## Hf2PtNiSi4 (Pm), +0.75% biaxial strain in the (001) plane
revTPSS results
density of states N(E) averaged over approximately EF ± 0.2 eV: 0.287 states/eV per atom